SiSe2 [I4/mcm], substitutional manganese impurity at the silicon site; r2SCAN+rVV10 with HSE06 band edges (remark: further charges may be stable); emission width at 300 K (electron capture at charge 0) 0.37 eV
Y2Mo3O12 [Pba2], interstitial O; r2SCAN with HSE06 band edges; emission width at 300 K (hole capture at charge -2) 0.68 eV